{"compound": "Ba2 N3 V1", "space_group": "Cmce, #64", "system": "(010)-oriented surface, Ba termination above N", "method": "DFT (r2SCAN)", "shift of the outer Ba atoms toward the vacuum, relative to the slab midplane [angstrom]": -0.16}